Simulation summary

Mg₂La₄TlGaN₂ in I4/mmm, tetragonal by GGA-PBEsol (remark: doubtful: the cell and its end members may not have kept one structure) => energy of mixing ΔE_mix (reference states: MgLa₂TlN and MgLa₂GaN, both in space group P4/mmm) 4.329 meV/atom